DFT results

- tetragonal Zn2ZrCd [P4/mmm], on the lattice of MgZrZn2: r2SCAN meta-GGA electronic DOS in a window of about ±0.2 eV centered on the Fermi energy 0.394 states/eV per atom, avg. Fermi velocity v_F 6.600 10⁵ m/s, unscreened plasma energy averaged over polarisation directions 5.324 eV, unscreened plasma energy in the basal plane 5.209 eV, Drude plasma frequency for light polarized along c 5.547 eV, ⟨ρλ⟩ (orientational average) 12.61 10⁻¹⁶ Ω m²
- Ga2Al2N3P [Cmm2], +0.5% biaxial strain in the (001) plane: r2SCAN meta-GGA a-axis length 6.645 Å, cell length b 6.738 Å, lattice parameter c 4.657 Å, ρ_calc 4.243 g/cm³, mean NN distance 1.997 Å, shortest P–neighbor distance in the first coordination shell 2.197 Å